1. AlCl3 (C2/m), +0.75% biaxial strain in the (001) plane: PBE+D3(BJ) lowest optical phonon at the zone centre (negative if imaginary) 111.2 cm⁻¹, mean electronic relative permittivity 3.084, long-wavelength refractive index (mean over directions) 1.756 [experiment: unstrained AlCl3 (C2/m): refractive index 1.56 (at 589 nm)]
2. SnSi₇C₈ (Pm, no. 6): GFN1-xTB (tight binding) lowest optical phonon at the zone centre (negative if imaginary) 108.6 cm⁻¹
3. Al3As2Sb (P3m1), on the lattice of Ga3As2Sb: GGA-PBEsol lowest optical phonon at the zone centre (negative if imaginary) 49.65 cm⁻¹
4. Cu₂InGaO₄ (C2/m, no. 12): MACE-MPA-0 (machine-learned potential) lowest optical phonon at the zone centre (negative if imaginary) 83.60 cm⁻¹